First-principles data

Crystal; Symmetry; Case; Functional; Result
Co2C; Pnnm; -2.4% uniaxial strain along [100]; PBEsol+DMFT; "maximum long-time d-shell magnetic moment in the paramagnetic phase 0.199 μ_B; largest unscreened (instantaneous) d-shell local moment 1.449 μ_B; quasiparticle mass enhancement 1.484"
InGa2P2As; P1; -; PET-OMAD-S+D3(BJ) (machine-learned potential); formation energy -0.26 eV per atom
GaAlBP3; P3m1; at 4 GPa; B1WC; calculated band gap 1.63 eV
LuMgNO; P4/mmm; +2% biaxial strain in the (110) plane; r2SCAN; minimum optical phonon frequency ω_min at the Γ point (imaginary modes negative) 45.25 cm^-1